First-principles data

Crystal	Space group	System	Functional	Remark	Result
3C-SiC	F-43m	Co on Si's site, 3C polytype, charge -1, spin 2, about D2d symmetry, nucleus: C with 4 Si at 1.88 to 1.89 Å, 3.61 Å from the atom with the most spin, mean of 8 alike	PBEsol on HSE06 geometries	not a gapped ground state in this method	A_iso(¹³C) 0.04 MHz; ¹³C anisotropic hyperfine parameter b (A∥ = a + 2b) 0.27 MHz; ∫(ρ↑ − ρ↓) dV over the atom's Voronoi cell 0.005 electrons
diamond (carbon)	-	Al_C–B_C pair, charge -1, spin 1/2, about C3v symmetry, nucleus: C with 4 C at 1.52 to 1.54 Å, 3.68 Å from the atom with the most spin, mean of 3 alike	r2SCAN on HSE06 geometries	in a test radical the isotropic part was over 25% off the all-electron value	A_iso(¹³C) 15.2 MHz; ¹³C anisotropic hyperfine parameter b (A∥ = a + 2b) 1.91 MHz